DFT results

ordered AlP0.4As0.6 (R3m) by GFN1-xTB (tight binding) (remark: without LO-TO splitting) -> highest zone-center phonon 428 cm⁻¹